Calculations on Ca2HgZnTe4 [R3m] with DFT-LDA yield a hole eff. mass (directional harmonic avg.) of 0.174 m_0. With DFT (PBEsol), we obtain for rhombohedral Al6InP7 [R3m] a hole eff. mass (directional harmonic avg.) of 0.387 m_0, a GH of 43.18 GPa, a Hill-averaged Young's modulus of 110.5 GPa, an elastic constant C11 of 149.3 GPa and an elastic constant C12 of 54.85 GPa. Calculations on monoclinic Sn3CdZnO8 [Cm] with HISS (remark: doubtful) yield a hole eff. mass (directional harmonic avg.) of 2.181 m_0. With r2SCAN+rVV10, we obtain for rhombohedral InGeS [R-3m] a hole eff. mass (directional harmonic avg.) of 0.180 m_0. Calculations on B2NP [P-4m2] with LAK yield a hole eff. mass (directional harmonic avg.) of 0.320 m_0. With DFT (PBEsol), we obtain for HfGeSi2O8 [Immm] a hole eff. mass (directional harmonic avg.) of 1.502 m_0, a GH of 138.4 GPa, a Hill-averaged Young's modulus of 351.5 GPa, a ν_VRH of 0.270 and a longitudinal wave velocity of the polycrystalline aggregate of 8.282 km/s. With N12, we obtain for monoclinic CoCuS2 [P2_1/m] a hole eff. mass (directional harmonic avg.) of 1.396 m_0 and a highest Γ-point phonon frequency of the simulation cell of 446.6 cm-1. With WC, we obtain for LiNbO3-type TiMgO3 a hole eff. mass (directional harmonic avg.) of 1.835 m_0. With DFT (r2SCAN), we obtain for tetragonal Au4Rb6BrCl [I4/mmm] a hole eff. mass (directional harmonic avg.) of 0.332 m_0. With DFT (r2SCAN), we obtain for triclinic ScInCu2Se3S [P1] (remark: doubtful) a hole eff. mass (directional harmonic avg.) of 1.892 m_0. With hybrid DFT (HSE06), we obtain for Cu2HgSnTeSe3 [Cm] a hole eff. mass (directional harmonic avg.) of 0.132 m_0 and a mixing enthalpy with respect to I-42m Cu2HgSnTe4 and I-42m Cu2HgSnSe4 of 8.714 meV per atom. With rVV10, we obtain for tetragonal Ba4Cl3FAt4 [I-42m] a hole eff. mass (directional harmonic avg.) of 0.772 m_0, a GH of 11.48 GPa, a Hill-averaged Young's modulus of 30.45 GPa, an elastic constant C11 of 47.99 GPa and an elastic constant C12 of 15.29 GPa. With r2SCAN+D3(BJ)-ATM, we obtain for rhombohedral Y4Ca2SO7 [R3m] (remark: doubtful) a hole eff. mass (directional harmonic avg.) of 1.581 m_0. Calculations on orthorhombic Zn4SeTe3 [Pmm2] with DFT (PBEsol) (remark: doubtful) yield a hole eff. mass (directional harmonic avg.) of 0.193 m_0. Calculations on triclinic GaB4As2P2Sb [P1] with DFT (r2SCAN) yield a hole eff. mass (directional harmonic avg.) of 0.243 m_0, a highest Γ-point phonon frequency of the simulation cell of 714.3 cm-1 and a mixing enthalpy with respect to I-4 GaB4P4Sb and I-4 GaB4As4Sb of 2.754 meV per atom. Calculations on orthorhombic Sn2PbS2Se [Cmc2_1] with DFT (PBEsol) yield a hole eff. mass (directional harmonic avg.) of 0.263 m_0. With DFT (PBEsol), we obtain for AlIn3GeO8 [Cm] a hole eff. mass (directional harmonic avg.) of 1.749 m_0, a GH of 49.48 GPa, a Hill-averaged Young's modulus of 129.7 GPa, a ν_VRH of 0.310 and a longitudinal wave velocity of the polycrystalline aggregate of 5.487 km/s. With BLYP, we obtain for monoclinic CdBa2C3N6 [C2/m] a hole eff. mass (directional harmonic avg.) of 1.269 m_0. Calculations on Cu3AgBr4 [P-43m] with r2SCAN+D3(BJ) yield a hole eff. mass (directional harmonic avg.) of 0.709 m_0. Calculations on trigonal ZrHf4S6Se4 [P3m1] with PBEsol+SOC yield a hole eff. mass (directional harmonic avg.) of 0.267 m_0. Calculations on trigonal AlGa4YP6 [P3m1] with DFT-LDA yield a hole eff. mass (directional harmonic avg.) of 0.344 m_0. Calculations on rhombohedral ZrGe3Si2N8 [R-3m] with DFT (PBEsol) (remark: doubtful) yield a hole eff. mass (directional harmonic avg.) of 0.954 m_0. With r2SCAN+D3(BJ), we obtain for monoclinic GaIn3Sb4Se4 [Cm] a hole eff. mass (directional harmonic avg.) of 0.681 m_0, a highest Γ-point phonon frequency of the simulation cell of 239.0 cm-1 and a mixing enthalpy with respect to Pm InSbSe and Pm GaSbSe of 5.772 meV per atom. With DFT (PBEsol), we obtain for tetragonal MgSrO2 [P4/nmm] (remark: doubtful) a hole eff. mass (directional harmonic avg.) of 1.430 m_0.